Calculated properties

MoWP2Br2, sheet | r²SCAN (remark: doubtful: it includes the strain energy of another functional's geometry) | alloy formation energy referenced to the corresponding MoPBr and WPBr sheets: -4.074 meV per atom